DFT results

Calculations on La3Ni4Sb4 (space group Immm, orthorhombic) with r²SCAN yield a Drude plasma frequency of 2.26 eV, a root-mean-square Fermi velocity of 3.20 ×10⁵ m/s, a ρ_0 × λ of 33.0 ×10⁻¹⁶ Ω m², a minimum plasma energy ħω_p of 1.26 eV, a largest principal plasma frequency of 2.65 eV and a resistivity × MFP along the best axis of 24.6 ×10⁻¹⁶ Ω m².
Calculations on HfTi5Ru4 (space group P4/mmm, tetragonal) with r²SCAN yield a Drude plasma frequency of 3.38 eV, a root-mean-square Fermi velocity of 3.77 ×10⁵ m/s, a ρ_0 × λ of 18.9 ×10⁻¹⁶ Ω m², a minimum plasma energy ħω_p of 2.42 eV, a largest principal plasma frequency of 3.76 eV and a resistivity × MFP along the best axis of 15.4 ×10⁻¹⁶ Ω m².
Calculations on PuPdPH (space group P-6m2, hexagonal) with r²SCAN yield a Drude plasma frequency of 1.89 eV, a root-mean-square Fermi velocity of 1.79 ×10⁵ m/s, a ρ_0 × λ of 31.4 ×10⁻¹⁶ Ω m², a minimum plasma energy ħω_p of 1.13 eV, a largest principal plasma frequency of 2.86 eV and a resistivity × MFP along the best axis of 15.3 ×10⁻¹⁶ Ω m².
Calculations on KCr2O4 (space group P2/m) with r2SCAN+U yield a Drude plasma frequency of 1.38 eV, a root-mean-square Fermi velocity of 1.48 ×10⁵ m/s, a ρ_0 × λ of 44.8 ×10⁻¹⁶ Ω m², a minimum plasma energy ħω_p of 0.21 eV, a largest principal plasma frequency of 1.79 eV and a resistivity × MFP along the best axis of 29.4 ×10⁻¹⁶ Ω m².
With r²SCAN, we obtain for Ba3Mg9Zn2 (space group Immm, orthorhombic) a Drude plasma frequency of 3.09 eV, a root-mean-square Fermi velocity of 4.29 ×10⁵ m/s, a ρ_0 × λ of 23.9 ×10⁻¹⁶ Ω m², a minimum plasma energy ħω_p of 2.90 eV, a largest principal plasma frequency of 3.36 eV and a resistivity × MFP along the best axis of 21.1 ×10⁻¹⁶ Ω m².
With r²SCAN, we obtain for Ni6Zn5Ge (space group Cmmm, orthorhombic) a Drude plasma frequency of 5.71 eV, a root-mean-square Fermi velocity of 5.23 ×10⁵ m/s, a ρ_0 × λ of 8.81 ×10⁻¹⁶ Ω m², a minimum plasma energy ħω_p of 4.50 eV, a largest principal plasma frequency of 6.33 eV and a resistivity × MFP along the best axis of 7.23 ×10⁻¹⁶ Ω m².
With r²SCAN, we obtain for Pd3In2Ga2 (space group Immm, orthorhombic) a Drude plasma frequency of 6.18 eV, a root-mean-square Fermi velocity of 9.21 ×10⁵ m/s, a ρ_0 × λ of 12.3 ×10⁻¹⁶ Ω m², a minimum plasma energy ħω_p of 4.91 eV, a largest principal plasma frequency of 7.09 eV and a resistivity × MFP along the best axis of 9.60 ×10⁻¹⁶ Ω m².
With r²SCAN, we obtain for Ir2TiAl (space group I4/mmm, tetragonal) a Drude plasma frequency of 4.87 eV, a root-mean-square Fermi velocity of 7.61 ×10⁵ m/s, a ρ_0 × λ of 15.9 ×10⁻¹⁶ Ω m², a minimum plasma energy ħω_p of 1.30 eV, a largest principal plasma frequency of 8.22 eV and a resistivity × MFP along the best axis of 5.58 ×10⁻¹⁶ Ω m².
With r²SCAN, we obtain for CoIrGe4 (space group P4/mmm, tetragonal) a Drude plasma frequency of 5.12 eV, a root-mean-square Fermi velocity of 6.47 ×10⁵ m/s, a ρ_0 × λ of 12.9 ×10⁻¹⁶ Ω m², a minimum plasma energy ħω_p of 4.64 eV, a largest principal plasma frequency of 5.35 eV and a resistivity × MFP along the best axis of 11.8 ×10⁻¹⁶ Ω m².
With r²SCAN, we obtain for SrNiIn4 (space group Cmcm) a Drude plasma frequency of 4.85 eV, a root-mean-square Fermi velocity of 7.57 ×10⁵ m/s, a ρ_0 × λ of 16.9 ×10⁻¹⁶ Ω m², a minimum plasma energy ħω_p of 3.90 eV, a largest principal plasma frequency of 5.88 eV and a resistivity × MFP along the best axis of 12.0 ×10⁻¹⁶ Ω m².
Calculations on YNbGa (space group P4/nmm, tetragonal) with r²SCAN yield a Drude plasma frequency of 3.71 eV, a root-mean-square Fermi velocity of 5.39 ×10⁵ m/s, a ρ_0 × λ of 20.9 ×10⁻¹⁶ Ω m², a minimum plasma energy ħω_p of 1.51 eV, a largest principal plasma frequency of 4.41 eV and a resistivity × MFP along the best axis of 15.3 ×10⁻¹⁶ Ω m².
With r²SCAN, we obtain for FeNi2Ir (space group P4/mmm, tetragonal) a Drude plasma frequency of 5.55 eV, a root-mean-square Fermi velocity of 5.23 ×10⁵ m/s, a ρ_0 × λ of 9.35 ×10⁻¹⁶ Ω m², a minimum plasma energy ħω_p of 5.39 eV, a largest principal plasma frequency of 5.86 eV and a resistivity × MFP along the best axis of 7.89 ×10⁻¹⁶ Ω m².
With r2SCAN+U, we obtain for rutile MoO2 (space group P42/mnm) a Drude plasma frequency of 2.18 eV, a root-mean-square Fermi velocity of 4.70 ×10⁵ m/s, a ρ_0 × λ of 50.6 ×10⁻¹⁶ Ω m², a minimum plasma energy ħω_p of 1.73 eV, a largest principal plasma frequency of 2.37 eV and a resistivity × MFP along the best axis of 44.4 ×10⁻¹⁶ Ω m².
With r²SCAN, we obtain for ScCu3 (space group Pmmn, orthorhombic) a Drude plasma frequency of 4.83 eV, a root-mean-square Fermi velocity of 5.45 ×10⁵ m/s, a ρ_0 × λ of 12.2 ×10⁻¹⁶ Ω m², a minimum plasma energy ħω_p of 3.83 eV, a largest principal plasma frequency of 5.40 eV and a resistivity × MFP along the best axis of 9.63 ×10⁻¹⁶ Ω m².
With r²SCAN, we obtain for NiCu5In2 (space group P4/mmm, tetragonal) a Drude plasma frequency of 7.66 eV, a root-mean-square Fermi velocity of 9.27 ×10⁵ m/s, a ρ_0 × λ of 8.04 ×10⁻¹⁶ Ω m², a minimum plasma energy ħω_p of 7.30 eV, a largest principal plasma frequency of 7.83 eV and a resistivity × MFP along the best axis of 7.73 ×10⁻¹⁶ Ω m².
With r²SCAN, we obtain for ZrTi3Fe4 (space group P4/mmm, tetragonal) a Drude plasma frequency of 5.29 eV, a root-mean-square Fermi velocity of 5.01 ×10⁵ m/s, a ρ_0 × λ of 9.48 ×10⁻¹⁶ Ω m², a minimum plasma energy ħω_p of 5.27 eV, a largest principal plasma frequency of 5.30 eV and a resistivity × MFP along the best axis of 9.44 ×10⁻¹⁶ Ω m².
Calculations on Nd2ReC2 (space group Pnma, orthorhombic) with r²SCAN yield a Drude plasma frequency of 2.40 eV, a root-mean-square Fermi velocity of 3.27 ×10⁵ m/s, a ρ_0 × λ of 30.5 ×10⁻¹⁶ Ω m², a minimum plasma energy ħω_p of 1.96 eV, a largest principal plasma frequency of 2.78 eV and a resistivity × MFP along the best axis of 24.9 ×10⁻¹⁶ Ω m².
With r²SCAN, we obtain for Sr2IrSnN (space group P4/mmm) a Drude plasma frequency of 4.44 eV, a root-mean-square Fermi velocity of 5.24 ×10⁵ m/s, a ρ_0 × λ of 15.4 ×10⁻¹⁶ Ω m², a minimum plasma energy ħω_p of 4.08 eV, a largest principal plasma frequency of 5.08 eV and a resistivity × MFP along the best axis of 13.8 ×10⁻¹⁶ Ω m².
Calculations on FePS (space group Pmn21, orthorhombic) with r²SCAN yield a Drude plasma frequency of 1.47 eV, a root-mean-square Fermi velocity of 3.04 ×10⁵ m/s, a ρ_0 × λ of 72.9 ×10⁻¹⁶ Ω m², a minimum plasma energy ħω_p of 0.71 eV, a largest principal plasma frequency of 1.77 eV and a resistivity × MFP along the best axis of 50.9 ×10⁻¹⁶ Ω m².
With r²SCAN, we obtain for SrMo2Ge2C (space group P4/mmm) a Drude plasma frequency of 3.53 eV, a root-mean-square Fermi velocity of 4.44 ×10⁵ m/s, a ρ_0 × λ of 18.3 ×10⁻¹⁶ Ω m², a minimum plasma energy ħω_p of 2.10 eV, a largest principal plasma frequency of 4.06 eV and a resistivity × MFP along the best axis of 13.6 ×10⁻¹⁶ Ω m².
With r²SCAN, we obtain for Rh2InGa (space group P4/mmm, tetragonal) a Drude plasma frequency of 4.83 eV, a root-mean-square Fermi velocity of 6.45 ×10⁵ m/s, a ρ_0 × λ of 15.1 ×10⁻¹⁶ Ω m², a minimum plasma energy ħω_p of 4.39 eV, a largest principal plasma frequency of 5.59 eV and a resistivity × MFP along the best axis of 10.1 ×10⁻¹⁶ Ω m².
With r²SCAN, we obtain for ZrZn2Ga3 (space group Cmmm) a Drude plasma frequency of 4.87 eV, a root-mean-square Fermi velocity of 7.86 ×10⁵ m/s, a ρ_0 × λ of 18.5 ×10⁻¹⁶ Ω m², a minimum plasma energy ħω_p of 4.42 eV, a largest principal plasma frequency of 5.52 eV and a resistivity × MFP along the best axis of 15.4 ×10⁻¹⁶ Ω m².
Calculations on Ca12Cu6Al (space group Im-3) with r²SCAN yield a Drude plasma frequency of 2.32 eV, a root-mean-square Fermi velocity of 2.88 ×10⁵ m/s and a ρ_0 × λ of 28.3 ×10⁻¹⁶ Ω m².
Calculations on Sr3Au8Sn3 (space group Pnnm, orthorhombic) with r²SCAN yield a Drude plasma frequency of 3.04 eV, a root-mean-square Fermi velocity of 5.35 ×10⁵ m/s, a ρ_0 × λ of 29.8 ×10⁻¹⁶ Ω m², a minimum plasma energy ħω_p of 2.05 eV, a largest principal plasma frequency of 4.06 eV and a resistivity × MFP along the best axis of 17.3 ×10⁻¹⁶ Ω m².